{"compound": "low-density a-InGaZnO4 (ρ = 5.24 g/cm³)", "system": "Ga atom (bonded to 4 O; 3.88 Å from the defect) at an O vacancy (charge 0; the missing O was bonded to 1 In and 2 Zn; nearest metals In at 1.7 Å, Zn at 1.7 Å, Zn at 2.9 Å, Ga at 3.1 Å and Ga at 3.3 Å)", "method": "r²SCAN", "remark": "not checked against measurements; a learned potential made the glass; with the core hole its sign may differ", "initial-state Ga 1s core-level shift (CLS) from the mean Ga binding energy in the defect-free film [eV]": 0.16, "initial-state gallium 1s core-electron binding energy minus that of the same atom without the defect [eV]": 0.00}